Computed values

According to r2SCAN, Ba4Mg(CN2)4F2 (space group P21/c) has an rms displacement u_rms of C along [100] at T = 298 K of 0.094 angstrom, an rms displacement u_rms of C along [010] at T = 298 K of 0.097 angstrom, a √⟨u_c²⟩ of C at 298 K of 0.098 angstrom, an rms displacement u_rms of N along [100] at T = 298 K of 0.117 angstrom, an rms displacement u_rms of N along [010] at T = 298 K of 0.125 angstrom and a √⟨u_c²⟩ of N at 298 K of 0.124 angstrom.